Simulation summary

formula	space group	method	result
Cl6 Rb1 Re1	C2/c	r²SCAN	average spin moment ms per Re site including the moments it induces 1.98 μ_B
Br8 K1 Os1 Tl2	P2/m	r²SCAN+rVV10	average spin moment ms per Os site including the moments it induces 2.5 μ_B
Al1 In1 Ti2	Pmmn	r²SCAN	average spin moment ms per Ti site including the moments it induces 0.96 μ_B
Cr1 O4 Sc1	C2221	r²SCAN+U	average spin moment ms per Cr site including the moments it induces 1 μ_B
Cs1 Gd1 Se2 Te1 Zn1	Cmcm	r²SCAN+rVV10	average spin moment ms per Gd site including the moments it induces 7 μ_B
LaAcCuO4	I4mm	r²SCAN	average spin moment ms per Cu site including the moments it induces 0.64 μ_B
Hg1 Ir2 O6	C2/m	r²SCAN	average spin moment ms per Ir site including the moments it induces 1.51 μ_B
Cu2 O4 Pt1	C2/m	r²SCAN+U	average spin moment ms per Cu site including the moments it induces 1 μ_B
Ba3 O9 Ti2 V1	C2/m	r²SCAN+U	average spin moment ms per V site including the moments it induces 1 μ_B
Mn1 Si4 V1	C2/m	r²SCAN	average spin moment ms per Mn site including the moments it induces 0.67 μ_B
Cs1 Ir1 O8 P2	C2/m	r²SCAN	average spin moment ms per Ir site including the moments it induces 2 μ_B
F6 In2 Mg1 V1	Fm-3m	r²SCAN+U	average spin moment ms per V site including the moments it induces 3 μ_B
Fe1 La4 Mg3	P4/mmm	r²SCAN	average spin moment ms per Fe site including the moments it induces 2.09 μ_B
CrB-type LaGa	-	r²SCAN	average spin moment ms per La site including the moments it induces 0.08 μ_B
Ba1 In1 O6 Te1	P312	r²SCAN	average spin moment ms per O site including the moments it induces 0.17 μ_B
Br2 Cl1 Mo1	Pmmn	r²SCAN+U+rVV10	average spin moment ms per Mo site including the moments it induces 3 μ_B
Cs5 O6 Os1	C2/m	r²SCAN	average spin moment ms per Os site including the moments it induces 1 μ_B
Cl6 Rb1 Tc1	R-3m	r²SCAN	average spin moment ms per Tc site including the moments it induces 2 μ_B
orthorhombic La2CoO4	-	r²SCAN	average spin moment ms per Co site including the moments it induces 2.83 μ_B
O8 Pd1 Rb1 S2	P-1	r²SCAN	average spin moment ms per Pd site including the moments it induces 1 μ_B
Co1 Mg1 Sb1	R-3m	r²SCAN	average spin moment ms per Co site including the moments it induces 1.03 μ_B
Co1 S4 Y6	Cmcm	r²SCAN	average spin moment ms per Co site including the moments it induces 1.19 μ_B
Cl1 Fe1 H1 O1	P21/c	r²SCAN+U+rVV10	average spin moment ms per Fe site including the moments it induces 4 μ_B
Ag1 O8 Re2	P-1	r²SCAN+rVV10	average spin moment ms per Ag site including the moments it induces 1 μ_B